HISS gives a regular Si-O bond near the interface of the (100) face of orthorhombic Hf0.5Zr0.5O2 on amorphous SiO2 (0.6 Å into the amorphous SiO2 from interface 1, total charge 0, reaction: Si-O + HCl → Si-Cl + H-O) (remark: one path at one site in one model; not checked against measurements) an energy of the initial state with respect to the neutral site plus free HCl of -0.07 eV, a transition-state energy, E_TS, with the bare neutral site and HCl in the gas phase as the energy zero of 3.05 eV and a final-state energy, E_FS, with the bare neutral site and HCl in the gas phase as the energy zero of 0.88 eV. r2SCAN predicts that a regular Si-O bond in the near-interface region of SiO2 on the (001) surface of Si0.75Ge0.25 strained to Si (0.8 Å into the amorphous SiO2 from interface 1, total charge 0, reaction: among the atoms of Si-O + HCl, a step that breaks Cl-H and forms Si-Cl and O-H) (remark: one path at one site in one model; not checked against measurements) has an energy of the initial state with respect to the neutral site plus free HCl of 0.57 eV and a final-state energy, E_FS, with the bare neutral site and HCl in the gas phase as the energy zero of 1.80 eV.